[r2SCAN+rVV10//rev-vdW-DF2] dissociation of adsorbed SiCl3F into adsorbed SiCl2F and adsorbed Cl on the Ru/Si-terminated (110) surface of CsCl-type RuSi (remark: the same calculation in rev-vdW-DF2 missed its lab check; DFT didn't follow the whole path): energy barrier for the surface reaction from the adsorbed initial state = 0.65 eV, apparent activation energy relative to the gas-phase reactant = 0.17 eV
[r2SCAN+rVV10//rev-vdW-DF2] reaction Rh(cod)(Cp)* → Rh(cyclo[CH2CH2CHCHCH2CHCHCH])(Cp)* + H* on Rh(111) precovered with 5.1 O per nm², 1.57 nm² cell, cod: 1,5-cyclooctadiene (remark: the same calculation in rev-vdW-DF2 missed its lab check on clean surfaces' barriers; the slab's lower magnetic state isn't used): energy barrier for the surface reaction from the adsorbed initial state = 0.84 eV, transition-state destabilization relative to the clean surface, both energies referenced to the gas (positive = less stable) = 0.01 eV
[r2SCAN+rVV10//rev-vdW-DF2] reaction Ru(dmbd)(CO)3* → Ru(CH3C(CH)C(CH2)CH3)(CO)3* + H* on Ru(0001) precovered with 10.1 H per nm², 1.59 nm² cell, dmbd: 2,3-dimethylbutadiene (remark: the same calculation in rev-vdW-DF2 missed its lab check on clean surfaces' barriers; the search may have missed a lower arrangement of the layer): energy barrier for the surface reaction from the adsorbed initial state = 0.67 eV, apparent activation energy relative to the gas-phase reactant = -2.97 eV
[RPBE//rev-vdW-DF2] surface reaction CH4_ads → CH3_ads + H_ads on CoAl(110), Al/Co termination: energy barrier for the surface reaction from the adsorbed initial state = 0.93 eV, apparent activation energy relative to the gas-phase reactant = 0.98 eV